crystal	space group	method	result	lab value
orthorhombic CsBe3SeI5	C2221	r2SCAN+rVV10	density 4.27 g/cm³; cohesive energy 3.16 eV/atom	-
tetragonal Li2MnPt2 intermetallic	I4/mmm	r2SCAN meta-GGA	density 10.99 g/cm³; energy above competing phases 59 meV/atom; cohesive energy 4.13 eV/atom; states at Fermi level 0.29 per eV per atom	-
triclinic lithium magnesium gold fluoride LiMg2AuF8	P1	r2SCAN meta-GGA	density 4.55 g/cm³; energy above competing phases 91 meV/atom; cohesive energy 4.07 eV/atom	-
triclinic SiOCl2	P-1	r2SCAN+D4	density 2.00 g/cm³; energy above competing phases 103 meV/atom	-
monoclinic vanadium(III) bromide (VBr3)	C2/c	r2SCAN+U+rVV10	density 4.26 g/cm³; energy above competing phases 30 meV/atom	VBr3 (BiI3 type, R-3): density = 4.2 g/cm³ (298 K, pycnometer)
orthorhombic lithium gadolinium oxide LiGdO2	Cmc21	r2SCAN meta-GGA	density 7.21 g/cm³; energy above competing phases 47 meV/atom; cohesive energy 5.85 eV/atom	-
Fe2AlVO6	P1	r2SCAN+U	density 4.82 g/cm³; energy above competing phases 43 meV/atom	-
tetragonal cesium sodium oxide CsNaO	P4/nmm	r2SCAN meta-GGA	density 4.45 g/cm³; energy above competing phases 12 meV/atom; cohesive energy 2.76 eV/atom	-
cubic OsBe3 intermetallic	Fm-3m	r2SCAN meta-GGA	density 9.38 g/cm³; cohesive energy 4.95 eV/atom; states at Fermi level 0.23 per eV per atom	-
tetragonal cesium magnesium fluoride CsMg2F5	I41md	r2SCAN meta-GGA	density 3.39 g/cm³; cohesive energy 4.60 eV/atom	-
trigonal lithium cobalt scandium fluoride LiCoScF6	P312	r2SCAN+U	density 3.70 g/cm³; energy above competing phases 5 meV/atom	-
orthorhombic lithium beryllium hydride LiBeH3	C2221	r2SCAN meta-GGA	density 0.68 g/cm³; energy above competing phases 27 meV/atom; cohesive energy 2.73 eV/atom	-